compound; space group; system; theory; result
AlB4N4P; Cm; at 2.5 GPa; rev-vdW-DF2; "distance from N to its farthest first-shell neighbor 1.540 Å; volume change -6.960 %"
ordered GeS0.25Se0.5Te0.25; Pm; -; rev-vdW-DF2; hole effective mass m_h* harmonically averaged over directions 0.323 m₀